Calculated properties

* the gas-phase protolysis ScCl3 + CH3C(O)OH → Sc(CH3C(O)O)Cl2 + HCl: transition-state theory with Eckart tunneling on r²SCAN-D4//ωB97X-D3(BJ) (remark: the same calculation in ωB97M-V missed its lab check on rates; in ωB97M-V at 300 °C it's limited by collisions, so only an upper bound; overstated, as the saddle lies below the reactants) log10 of the bimolecular rate constant in cm³/(molecule·s) at 100 °C (high-pressure limit) -9.5, log10 of the bimolecular rate constant in cm³/(molecule·s) at 200 °C (high-pressure limit) -9.4, log10 of the bimolecular rate constant in cm³/(molecule·s) at 300 °C (high-pressure limit) -9.4, log10 of the bimolecular rate constant in cm³/(molecule·s) at 400 °C (high-pressure limit) -9.4
* silicon-doped γ-InSe, R3m, with Si substituting for 2% of the In atoms (3.4×10²⁰ /cm³), bulk layered crystal, periodic array of neutral dopants, site beside 3 Se and 1 In (in its layer's lower half, along z), at the undoped r2SCAN+rVV10 lattice, site symmetry 3m: r²SCAN on r²SCAN+rVV10 geometries (remark: the same calculation in HSE06 missed its lab check; another form is close in energy, and other methods may prefer it) relative SOC correction to m<sub>opt</sub> for the undoped host with rigid bands at the same electron concentration n 0.0 %
* gas-phase reaction BH2N(C(CH3)(NCH3))(CH3) → BHN(C(CH3)(NCH3))(CH3) + H: a collision-limit estimate on CCSD(T)//PBE0-D3(BJ) with Lindemann falloff (remark: not checked against measurements) log k upper limit (base 10, k in s⁻¹) at 300 °C and 100 Pa N<sub>2</sub> -15.3
* gaseous GeCl3(NC4H8), name: trichloro(pyrrolidino)germane: binary-encounter-Bethe (BEB) theory on Hartree-Fock orbitals with an ωB97M-V threshold (remark: this method missed its lab check) maximum total electron-impact ionization cross section 22.9 Å²
* OH-terminated m-HfO<sub>2</sub>(001) (7.6 bridging OH nm⁻²), surface Hf atom (bonded to 6 O, and to Cl of the adsorbate; 1.2 Å below the adsorbate-free surface's top heavy atom) beside intact adsorbed Cl2, coverage 0.95 per nm²: r²SCAN ΔSCF on r²SCAN+rVV10 geometries (remark: its lab check passed, but had no case like this; its calibration, in a metal, may not carry over; less sure for a transition metal in a compound) Hf 4f7/2 BE (vs. E<sub>vac</sub> of the adsorbate-free surface, one-point calibration to experiment) 21.46 eV
* Ir(111)-(2×2) with 0.25 ML of O in fcc sites, Cl atom (bonded to Ga, and to Ir of the surface) of intact adsorbed GaCl3, coverage 0.98 per nm²: RPBE ΔSCF on r²SCAN+rVV10 geometries (remark: its lab check passed, but had no case like this; at best metastable, as a reacted form is lower) Cl 2p3/2 binding energy (referenced to the Fermi level, calibrated to one measured line) 198.58 eV
* one W atom on free-standing pristine hexagonal bilayer SiO2: HSE06+rVV10 on r²SCAN+rVV10 geometries (remark: the same calculation in r2SCAN+rVV10 missed its lab check; the top is a crossing of two electronic states) relative energy of the permeation transition state (reference: isolated atom) 1.05 eV
* H-covered Ge(001)-2×1, reaction SiH2Cl2(g) + H* → SiHCl2* + H2(g) (exchange with a surface group; the two bonds swap partners) at a surface Sn atom next to Ge, 2.56 nm² cell: rev-vdW-DF2//r²SCAN+rVV10 (remark: not checked against measurements) reactant adsorption energy (negative if bound) -0.24 eV, ΔE<sub>rxn</sub> from the separated reactants to the separated products -0.47 eV, reaction energy from separated reactants to adsorbed products, before desorption -0.53 eV, desorption energy of the gaseous product 0.06 eV
* W_Ti-doped TiO<sub>2</sub> anatase (I41/amd) at 3.12% Ti-site occupancy (9.1×10^20 cm^-3), periodic array of neutral dopants, at the undoped r2SCAN lattice, no spin-orbit coupling: LAK on r²SCAN geometries (remark: not checked against measurements; the band is ill-defined at some k-points) band velocity renormalization v/v<sub>undoped</sub> at the Fermi surface (corrected for Brillouin-zone folding) 1, spectral weight of the unfolded band at the Fermi surface 96 %, W band character at E<sub>F</sub> 5.8 %, pre-doping band weight on the replaced atom at E<sub>F</sub> 3.0 %
* a-In–Ga–Zn–O with cation ratio In:Ga:Zn = 1:1:4, Zn atom (bonded to 4 O; 3.42 Å from the defect) at an O vacancy holding one H (charge +1; as H on metal; the missing O was bonded to 1 In and 2 Zn; nearest metals Zn at 1.7 Å, Zn at 1.7 Å, Zn at 2.8 Å, In at 3.0 Å and In at 3.3 Å): HSE06 on r²SCAN geometries (remark: such values missed their lab check; a learned potential made the glass; includes a lasting rearrangement of the glass) zinc-67 quadrupolar coupling C_Q 16.9 MHz
* a Si dangling bond (backed by two Si and one O) near the interface of SiO2 on Si(001), 1.2 Å into the Si from interface 1, total charge +1, reaction: Si-H + H on an anion → bare Si + H2: HISS (remark: one path at one site in one model; the same calculation in HSE06 missed its lab check) transition-state energy relative to the isolated neutral dangling bond, gas-phase H<sub>2</sub> and a hole at the Si valence-band maximum 0.15 eV, final-state energy relative to the isolated neutral dangling bond, gas-phase H<sub>2</sub> and a hole at the Si VBM -0.49 eV
* a single B adatom on monolayer WSe2: r²SCAN+rVV10 (remark: not checked against measurements; a lower site may have been missed; the adatom is metastable, as it's lower once it enters or rearranges the surface) adatom adsorption energy E<sub>ads</sub> (gas-phase atom as zero, negative if bound) -2.107 eV
* fluorinated α-phase Al<sub>2</sub>O<sub>3</sub>(0001) with 10.2 F per square nanometre, reaction Al* + NMe3(g) → Al(NMe3)* at a top Al atom (originally bonded to 3 F and 3 O), in a rebuilt form of the surface, 1.37 nm² cell: RPBE//r²SCAN+rVV10 (remark: not checked against measurements; a state may be metastable; the surface has many rebuilt forms, and lower ones may exist) ΔE<sub>rxn</sub> for the ligand-uptake step -0.71 eV
* Si(001)-2×1 with adsorbed H on all spectator sites, band of the symmetric C-H stretch of CH3 bonded to Si (one mode per cell) at the reacting site after the step SiH3CH3(g) → SiH3* + CH3* (at the two atoms of one dimer (bare Si and bare Si)), 2.4 nm² cell: rev-vdW-DF2 (remark: not checked against measurements; the product may have lower forms) IR band intensity per simulation cell (electric field along the surface normal) 1.8 km/mol
* gas-phase reaction IrF<sub>6</sub> + CH<sub>3</sub>SH → Ir(CH<sub>3</sub>S)F<sub>5</sub> + HF: ωB97X-D3(BJ) d(H–F) of the new bond in the second product 0.93 Å, H–F Mayer bond order in the second product (new bond) 0.97
* reaction MoH2Cp2* + H* → MoH2(Cp)* + CpH* on Si-terminated tetragonal MoSi2(112) precovered with 7.3 H per nm², 1.65 nm² cell: rev-vdW-DF2 (remark: this method missed its lab check on clean surfaces' barriers; the surface itself rearranges; the path may rise further; only an estimate, as no saddle converged) barrier height from the separately adsorbed reactants 1.62 eV
* AlN, silicon–vacancy defect pair (Si<sub>Al</sub>–V<sub>N</sub>), net spin 1 μB at charge +1 and 0 μB at charge 0: r²SCAN generalised configuration coordinate offset ΔQ between the +1 and 0 charge states 1.62 amu^½ Å, maximum atomic displacement between charge states +1 and 0 0.15 Å
* gas-phase dissociative electron attachment e⁻ + V(SiMe3)Cl3 → V(SiMe3)Cl2⁻ + Cl: ωB97M-V//ωB97X-D3(BJ) (remark: not checked against measurements) thermochemical threshold at 0 K 1.08 eV
* MgO (Fm-3m), N on O's site, net spin 1 μB at charge +2 and 2 μB at charge +1: HSE (remark: one charge is never the lowest (negative U); a lower electronic state was found; such values missed their lab check) ΔE<sub>rel</sub> at q = +1, initial geometry q = +2 5.63 eV
* hydroxylated (0001) surface of wurtzite ZnO with 5.6 bridging OH groups per nm², surface Zn atom (bonded to 4 O; 1.3 Å below the adsorbate-free surface's top heavy atom; one of 3 alike) beside intact adsorbed Si2H6, coverage 0.92 per nm²: PBEsol ΔSCF on r²SCAN+rVV10 geometries (remark: its lab check passed, but had no case like this; the slab has an unscreened polarization field; the slab's own field lowers the top's lines by roughly 0.2 eV against the substrate's; its calibration, in a metal, may not carry over; at best metastable, as a reacted form is lower; a bond of the surface opens) Zn 2p3/2 BE (vs. E<sub>vac</sub> of the adsorbate-free surface, one-point calibration to experiment) 1024.61 eV
* second transition state in the aqueous cleavage of the Si-O bond of SiH(CH3)2-OSiH3 (a cluster model of a silylated oxide or low-k film) by HF, 3 further explicit waters, etchant at 1 mol/L, associative path; at this point: Si-O breaks and 2 H transfers: B3LYP-D4/C-PCM Si–O_LG distance (LG: leaving group) 2.087 Å, magnitude of the imaginary wavenumber 282 cm⁻¹
* AlH2(acac) adsorbed on Al/Cu-terminated θ-CuAl2(101), acac: acetylacetonate: optB88-vdW//rev-vdW-DF2 (remark: the same calculation in rev-vdW-DF2 missed its lab check on binding energies) harmonic free energy of adsorption at 10 Pa and 200 °C -0.11 eV, harmonic free energy of adsorption at 10 Pa and 300 °C 0.21 eV, harmonic free energy of adsorption at 10 Pa and 400 °C 0.52 eV
* Mo atom dissolved interstitially in amorphous Ge<sub>2</sub>As<sub>3</sub>Se<sub>5</sub>, mean over cells' lowest sites: DD-PBE0 on r²SCAN geometries (remark: not checked against measurements; a learned potential made the glass; the guest binds to a flaw of the glass in some cells; charge or spin leaves the guest in some cells; an electronic state is unsure; inside a band) trap level E<sub>t</sub> − E<sub>v</sub> (+4/+3) -0.47 eV
* pristine (110) facet of Ta, ordered monolayer of the sulfonic acid C10H5F17O3S (R-SO3H → RSO3* + ½ H2, R = 1H,1H,2H,2H-perfluorodecyl), 3.72 molecules per nm², 2 per cell: rev-vdW-DF2 number of gauche defects in the chains 1 per cell, average number of bonds to the surface 3 per molecule, mean bond length between adsorbate O and surface Ta 2.26 Å